Simulation summary

| Formula | Space group | Functional | Compression modulus [GPa] |
|---|---|---|---|
| Sc2Zr6N7 | Fm-3m | r2SCAN | 227 |
| AlIr2O6 | Cmmm | r2SCAN | 266 |
| KCuIr2O6 | P-31m | r2SCAN | 57 |
| rhodium sesquioxide | R-3c | r2SCAN+rVV10 | 259 |
| BaNi20N4 | P4/mmm | r2SCAN | 109 |
| Mg10Cd4SnTe16 | Imm2 | r2SCAN+rVV10 | 35 |
| W(AsO3)(AsO4) | P2_13 | r2SCAN+U | 61 |
| MgBe2SeS2 | Imm2 | r2SCAN+rVV10 | 78 |